Formula  Symmetry  Method  Calculated band gap E_g [eV]  experimental value
NaAg3Sc4S8  R-3m, #166  hybrid DFT (HSE06)  2.27  -
Ac2BeO4  P2_1/c, #14  hybrid DFT (HSE06)  5.48  -
Cs2Cd3Te4  Ibam  hybrid DFT (HSE06)  2.45  band gap 2.45 eV (direct)
Zn3Ru8Te19  Cmc21  hybrid DFT (HSE06)  1.07  -